First-principles data

Q: What does r2SCAN with HSE06 band edges give for Al$_{\mathrm{Ga}}$ in chalcopyrite GaAlAs$_{2}$ (in the growth limit that most favours this defect)?
A: The charge-state 0 formation energy (E$_{F}$ at the VB maximum) is -0.01 eV.

Task: estimate the r²SCAN result for the orthorhombic Ga1 H5 Sr1 (100) surface (space group Pnma) (outermost layer 3 H, subsurface Ga, 2 H, Sr, Sr, 2 H, Ga, H, 2 H and 3 H).
Answer: surface energy per unit area 0.24 J/m²

Task: estimate the r2SCAN with HSE06 band edges result for N$_{\mathrm{O}}$ in orthorhombic BiVO$_{4}$ (8d site (0.15, 0.31, 0.04)).
Answer: E(2+/3+) - E$_{VBM}$ 1.39 eV and E$_{CBM}$ - E(2+/3+) 2.34 eV

Q: What does r²SCAN give for the H-type La$_{2}$Si$_{2}$O$_{7}$ (001) surface (space group P$\bar{1}$) (outermost layer O, subsurface O and LaO$_{2}$, from the bulk band edges)?
A: The ionisation energy is 6.21 eV.

Q: What does r2SCAN+rVV10 give for the (001) surface of Hg2CdSe3 (space group Cc) (ending in half a plane of Hg2Cd over 3 Se)?
A: The avg. surface energy γ$_{s}$ is 0.73 J/m² and the mean tensile surface stress τ (in-plane average) is 0.7 N/m.

Task: estimate the r²SCAN result for a random substitutional alloy of Ti$_{0.5}$V$_{0.5}$Al$_{3}$ (space group I4/mmm).
Answer: E$_{mix}$ 6.0 meV/atom, regular-solution coefficient of the mixing energy 0.095 eV per shared site, density 3.60 g/cm3 and unit-cell volume increase over the Vegard value 0.0 %

Task: estimate the r²SCAN result for the monoclinic Ca3 Ga2 N4 (100) surface (space group C2/c) (outermost layer half a plane of Ca, subsurface CaN, from the bulk band edges).
Answer: electron affinity -0.44 eV

Task: estimate the r2SCAN+rVV10 with HSE06 band edges result for Tm incorporated on the Sn sublattice in ZrSnS3 (space group Pnma) (defect formation energy minimized over growth conditions) (remark: further charges may be stable).
Answer: formation energy ΔE$_{f}$ with the Fermi level at the center of the bandgap 0.77 eV

Task: estimate the r2SCAN with HSE06 band edges result for S$_{\mathrm{F}}$ in cubic Ag1 F6 Sb1 (space group Ia$\bar{3}$) (in the growth limit that most favours this defect) (remark: further charges may be stable).
Answer: charge-state 0 formation energy (E$_{F}$ at the VB maximum) 1.53 eV and charge-state -1 formation energy (E$_{F}$ at the VB maximum) 3.79 eV

Q: What does r2SCAN+rVV10 give for the orthorhombic Ba1 Cu1 Se3 Y1 (130) surface (space group Cmcm) (outermost layer Cu, subsurface Ba)?
A: The out-of-plane displacement of outer copper atoms (positive away from the slab centre) is -0.54 Å.

Q: What does HSE give for In$_{\mathrm{Hg}}$ in monoclinic Cu2 Hg1 In2 S5 (space group Cm)?
A: The E(0/+) - E$_{VBM}$ is 0.74 eV and the donor ionization energy (0/+) is 0.00 eV.

Q: What does r²SCAN give for the tetragonal Cu4 P2 Sb1 Sr1 (102) surface (space group P4/mmm) (outermost layer Cu, subsurface P)?
A: The workfunction is 4.26 eV.

Task: estimate the r2SCAN with HSE06 band edges result for La on Mo's site in La6MoO12 (space group R-3) (remark: further charges may be stable).
Answer: number of unpaired electrons in the -1 charge state 0.00, number of unpaired electrons in the -2 charge state 1 and number of unpaired electrons in the -3 charge state 0.00

Task: estimate the r2SCAN with HSE06 band edges result for Al$_{\mathrm{Zn}}$ in tetragonal Ba1 F1 P1 Zn1 (space group P4/nmm) (remark: further charges may be stable).
Answer: E(0/+) - E$_{VBM}$ 1.21 eV and donor ionization energy (0/+) 0.01 eV

Task: estimate the HSE result for the (11-20) surface of Eu(ClO4)3 (space group P63/m) (ending in O over 2 O, half a plane of Cl2O2, 2 O, Cl, 2 O and Cl, from the bulk band edges).
Answer: electron affinity 8.49 eV

Task: estimate the r²SCAN result for the orthorhombic La1 Pd4 Sb1 (010) surface (space group Cmmm) (outermost layer LaSb, subsurface Pd).
Answer: workfunction 3.32 eV